formula	space group	functional	remark	computed reach of empty surface states into the gap [eV]	computed reach of filled surface states into the gap [eV]	computed part of the gap that surface states fill [eV]
Cu2HgSiTe2Se2	#5	a search for surface states (r²SCAN)	a narrow gap among heavy atoms, without spin-orbit coupling	0.00	0.00	0.00
Er2HfS5	Pnma	a search for surface states (r²SCAN)	4f levels left out	0.00	0.00	0.00
LN-type ZnSnO3	-	a search for surface states (r²SCAN)	-	0.00	0.57	0.57
ordered AgIn0.5Ga0.5TeSe	#5	a search for surface states (r²SCAN+rVV10)	may differ on a face or cut of like energy	0.00	0.00	0.00
MgZn3O4	Cm	a search for surface states (r²SCAN)	may differ on a face or cut of like energy	0.00	0.22	0.22
Ga4Al2O9	P-3c1	a search for surface states (r²SCAN)	-	0.25	0.01	0.25
ZnBe2Te3	Imm2	a search for surface states (r²SCAN)	may differ on a face or cut of like energy	0.27	0.00	0.27
Cu2ZnSiTe2Se2	#5	a search for surface states (r²SCAN+rVV10)	may differ on a face or cut of like energy	0.00	0.00	0.00